Computed values

| Formula | Space group | Case | Theory | Remark | Result |
|---|---|---|---|---|---|
| Pd2Ni2GeSi3 | Pm | - | GGA-PBE | - | shortest distance from Ge to its first shell of neighbours 2.421 Å; longest distance from Ge to its first shell of neighbours 2.699 Å |
| Sn2SiGeO8 | P1 | -1.6% biaxial strain in the (010) plane | GGA-PBEsol | - | energy relative to the unstrained cell 1.188 meV/atom; mean in-plane stress, positive in tension -0.628 GPa |
| InGaAlN3 | P3m1 | - | SCAN | - | hole mass (harmonic mean over directions) 0.697 m_e |
| CuInF4 | Cmmm | - | GGA-PBEsol | doubtful | density of states within about 0.2 eV of the Fermi level 0.253 states/eV per atom; spin polarisation near the Fermi level -70.48 % |